| formula | space group | case | method | extinction ratio of the wire-grid polariser at a wavelength of 325 nm [dB] | wire grid polarizer transmission (325 nm) [%] |
|---|---|---|---|---|---|
| Cu3O12Sn4Sr | Im-3, No. 204 | gap: HSE06, wavelength: 325, period: 89, width: 27, height: 134 | Meep, on r²SCAN+U with the gap of HSE06 | 1.2 | 94 |